{"formula": "CsRbSnBr2I4", "sg": "Cm, no. 8", "xc": "SevenNet-0+D3(BJ) (machine-learned potential)", "highest zone-centre vibration of the computed cell [cm⁻¹]": 173.1}
{"formula": "InAlGa2As4", "sg": "P-42m, no. 111", "xc": "PET-OMat-S (machine-learned potential)", "highest zone-centre vibration of the computed cell [cm⁻¹]": 331.0, "energy of mixing from InGa3As4 and InAl3As4 in the P-43m structure [meV/atom]": 0.963}